{"compound": "high-temperature clinoenstatite (magnesium metasilicate)", "method": "DFT-HSE06", "calculated bandgap energy [eV]": 6.58, "experimental value": "MgSiO3 (enstatite, Pbca): band gap = 8.8 eV (300 K, normal-incidence specular reflectance)"}
{"compound": "CrO₂F₂ (chromium difluoride dioxide)", "space_group": "P2₁/c", "method": "r2SCAN+rVV10", "heat of formation [eV/atom]": -2.02}
{"compound": "Co₂P₃O₁₀", "space_group": "P2₁", "system": "element: Li", "method": "the filling of voids (a learned potential's choice of filling)", "lithium uptake in atoms per formula unit": 1}
{"compound": "Zr6Co2Cu", "space_group": "I4/mcm", "system": "no spin", "method": "DFT-r2SCAN", "modulus of rigidity [GPa]": 20.7, "E-modulus [GPa]": 58.8}
{"compound": "CsKSe", "space_group": "Imma", "method": "DFT-PBE", "volume [Å³ per atom]": 61.9}
{"compound": "Cs3RbSi4", "space_group": "Cc", "method": "DFT-HSE06", "calculated bandgap energy [eV]": 1.99}
{"compound": "SrZnOS (strontium zinc oxysulfide)", "space_group": "P6₃mc", "method": "DFT-r2SCAN", "density [g cm⁻³]": 4.35, "energy above the lowest-energy combination of other phases [meV atom⁻¹]": -6}
{"compound": "Zn₂PbSb₂", "space_group": "I4cm", "method": "DFT-r2SCAN", "density [g cm⁻³]": 7.47, "energy above the lowest-energy combination of other phases [meV atom⁻¹]": 24, "cohesive energy [eV/atom]": 2.20, "DOS at E_F [per eV per atom]": 0.212}